First-principles data

With DFT-PBEsol, we obtain for In2B5Sb7 in R3m, rhombohedral a volume of 21.5 Å³ per atom.
Calculations on Al4NiCo3 in Im-3m, cubic with DFT-r2SCAN yield a density of 6.198 g/cm³, a mean distance to the nearest neighbour of 2.463 Å, a lattice constant a of 5.688 Å and a mean distance from the Al site to its 8 nearest neighbours of 2.463 Å.
With DFT-r2SCAN, we obtain for Au2Pt in Cmcm, orthorhombic an electron-phonon coupling constant λ of 0.157 and an electrons' mean free path at 300 K of 31.30 nm.
With SOGGA, we obtain for Al3Ga2TlAs6 in P3m1, trigonal a formation energy of -0.20 eV per atom.
Calculations on Tl2HSBr in P21/m, monoclinic (+1% [100] uniaxial strain) with DFT-r2SCAN yield a volume of 27.3 Å³ per atom.
With HISS, we obtain for GaAgZr2 in P4/mmm, tetragonal (remark: without LO-TO splitting) a highest zone-center phonon of 218 cm⁻¹.
Calculations on Ru2MoW in Cmmm, orthorhombic with DFT-PBEsol yield a bulk modulus of 316 GPa.
With DFT-PBEsol, we obtain for ZnMg5O6 in P-3m1, trigonal (biaxially strained by +1.5% in the (0001) plane) a calculated smallest direct gap of 3.325 eV.
Calculations on SnZnTi2 in P4/mmm, tetragonal with DFT-PBEsol (remark: without LO-TO splitting) yield a highest zone-center phonon of 298 cm⁻¹.
With B3PW91, we obtain for Sr2GeSiN4 in I-4, tetragonal (in the Ca2GeSiN4 lattice) a calculated smallest direct gap of 5.677 eV.
Calculations on Ca2AgBr5 in C2/c, monoclinic with DFT-PBEsol yield a bulk modulus of 35 GPa.
Calculations on ZnNaTeH in R-3m, rhombohedral with DFT-PBEsol yield a calculated band gap of 2.02 eV.
With DFT-r2SCAN, we obtain for Mg6SSe2Te3 in Pm, monoclinic a volume of 29.1 Å³ per atom.
With PET-OMAD-S (machine-learned potential), we obtain for Li2PbSSe2 in Cmc21 a lowest optical phonon at the zone centre (negative if imaginary) of 37.25 cm⁻¹.
With rMGGAC, we obtain for Sr2SeS2 in C2/m, monoclinic an electron effective mass of 0.42 electron masses.
With DFT-PBEsol, we obtain for TiVSiC3 in P3m1, trigonal (at 6 GPa) a volume of 11.1 Å³ per atom.
Calculations on ZnCd2SSe2 in Imm2, orthorhombic with r2SCAN+SOC yield a volume of 25.4 Å³ per atom.
Calculations on Bi4S4Br2ICl in Fmm2, orthorhombic with rev-vdW-DF2 yield a highest zone-centre vibration of the computed cell of 263.9 cm⁻¹.
With DFT-PBEsol, we obtain for Ti3NbSi8 in Cm a volume of 14.1 Å³ per atom.
Calculations on AlGaN2 in Pmn21, orthorhombic (biaxially strained by -3% in the (001) plane) with DFT-r2SCAN yield an energy relative to the unstrained cell of 31.30 meV/atom and a mean in-plane stress, positive in tension of -15.81 GPa.
Calculations on Mo9W2Nb in Immm, orthorhombic (biaxially strained by +1.5% in the (010) plane) with PET-OMat-S (machine-learned potential) yield a volume of 16.3 Å³ per atom.
Calculations on SrBa2Si6 in R-3, rhombohedral with DFT-r2SCAN yield a longitudinal speed of sound in a polycrystal of 5.256 km/s, a transverse speed of sound in a polycrystal of 3.157 km/s and an elastic Debye temperature of 356.1 K.
Calculations on LiNbO3-type TiZnO3 in R3c, rhombohedral (biaxially strained by +3% in the (0001) plane) with rigid-ion Morse (force field) yield a volume of 10.5 Å³ per atom.
Calculations on LiClF2 in P63/mmc, hexagonal with DFT-r2SCAN yield an electron effective mass of 0.95 electron masses.